DFT results

According to r²SCAN+rVV10//rev-vdW-DF2, SiHCl$_2$* → SiHCl* + Cl* on Rh(100) (remark: not checked against measurements) has a reaction energy with each species adsorbed separately of -1.01 eV.
According to r²SCAN+rVV10//rev-vdW-DF2, the reaction HCN* → CH* + N* on Al-terminated D023-ZrAl$_3$(110) (remark: not checked against measurements) has a reaction energy with each species adsorbed separately of -1.13 eV.